DFT results

Within DFT (PBEsol), a single Co adatom at a B step (with a triangular microfacet) of Ru(0001) (remark: the same calculation in r2SCAN+rVV10 missed its lab check on metal adatoms) is found to have an adsorption energy of the adatom attached to the step from the lower terrace, free-atom reference (negative = bound) of -5.307 eV.